First-principles data

## NbCoB$_{2}$ (niobium cobalt boride) (Pnma), (010) slab, 4.7 Å slab
HSE06 results
work function Φ: 4.51 eV

## SrPd2Al (Pmmn), (010) surface, 13.7 Å film
v2-sregTM results
work function Φ: 3.68 eV

## intermetallic PtPd$_{2}$Al (I4/mcm), (101) slab, 6.7 Å slab
r²SCAN+SOC results
work function Φ: 4.97 eV

## intermetallic Ta$_{3}$Nb$_{8}$ (C2/m), (001) slab, 18.6 Å slab
PBEsol results
work function Φ: 3.89 eV

## LaNiAl$_{4}$Ge$_{2}$ (lanthanum nickel aluminum germanide) (R$\bar{3}$m), (10$\bar{1}$0) slab, 4.7 Å slab
r2SCAN results
work function Φ: 4.39 eV

## Pt4CuGa (C2/m), (100) surface, 11.0 Å film
r²SCAN+SOC results
work function Φ: 5.56 eV

## Ti$_{2}$WB$_{2}$ (titanium tungsten boride) (P4/mbm), (100) slab, 6.0 Å slab
HSE06 results
work function Φ: 3.90 eV

## intermetallic HfCu$_{2}$In, (110) thin film, thickness ≈ 9 Å, Co substituted for the outermost Cu
HSE06 results
remark: doubtful: the result may owe much to the strain of another method's geometry
work function Φ: 4.30 eV